First-principles data

| Compound | Symmetry | Theory | Theoretical band gap [eV] |
|---|---|---|---|
| orthorhombic KAs<sub>2</sub>F<sub>7</sub> | #44 | HSE06 | 6.51 |
| monoclinic Na<sub>3</sub>SnIrO<sub>5</sub> (sodium tin iridium oxide) | #12 | HSE06 | 2.50 |
| hexagonal Ni<sub>6</sub>Ge<sub>2</sub>P | #189 | PBEsol | 0.00 |
| orthorhombic thallium magnesium trichloride | #62 | HSE06 | 3.74 |
| tetragonal RbCoO<sub>2</sub> (rubidium cobalt oxide) | #129 | r²SCAN+U+rVV10 | 1.96 |
| cubic CsCaCo<sub>2</sub>O<sub>6</sub> (cesium calcium cobalt oxide) | #225 | r2SCAN | 0.00 |
| trigonal Gd<sub>2</sub>CF<sub>2</sub> | #164 | r²SCAN+rVV10 | 1.32 |
| tetragonal intermetallic AuIn<sub>3</sub>Bi | #129 | r2SCAN | 0.00 |